First-principles data

compound & system & method & computed pre-reaction bandgap of the thin slab with surface states [eV] & pre-reaction highest occupied energy level of the slab with respect to vacuum [eV] & pre-reaction lowest unoccupied energy level of the slab with respect to vacuum [eV] & computed transition-state bandgap of the thin slab with surface states [eV] & computed HOMO–LUMO gap of the thin slab after the step (including surface states, any gaseous product removed) [eV] & vacuum-aligned highest occupied level of the product slab, free of gaseous products [eV] \\
\hline
single-silanol-terminated (101) surface of α-cristobalite SiO2 with a hydroxyl density of 4.9 nm⁻² & etch step (*NH)(*O)2SiF + HF(g) + HF(g) → (*NH)(*O)SiF2 + *OH + HF(g) (HF breaking the Si-O back bond, with a second HF as the proton's relay; NH in place of one of the site's O neighbours), 1.63 nm² cell & HSE06-D3(BJ)//r2SCAN+rVV10 & 6.91 & -8.25 & -1.34 & 7.07 & 7.45 & -8.96 \\